{"formula": "ligand exchange between Nb(CH3)3Cl2 and SiH3N(CH3)2 to give Nb(N(CH3)2)(CH3)2Cl2 and SiH3CH3 in the gas phase", "xc": "transition-state theory with Eckart tunneling on ωB97M-V//ωB97X-D3(BJ)", "remark": "not checked against measurements", "log10 of the fraction of collisions leading to reaction at 100 °C (high-pressure limit)": -20.4, "log10 of the fraction of collisions leading to reaction at 200 °C (high-pressure limit)": -17.8, "log10 of the fraction of collisions leading to reaction at 300 °C (high-pressure limit)": -16.1, "log10 of the fraction of collisions leading to reaction at 400 °C (high-pressure limit)": -14.8}